crystal & symmetry & case & functional & remark & result \\
\hline
In2Ga4As5Sb & P3m1 & -2% uniaxial strain along [11-20] & DFT-PBE & - & volume 27 Å³/atom \\
MoNb3S8 & #25 & - & r2SCAN+rVV10 & doubtful & density of states within about 0.4 eV of the Fermi level 0.544 states/eV per atom \\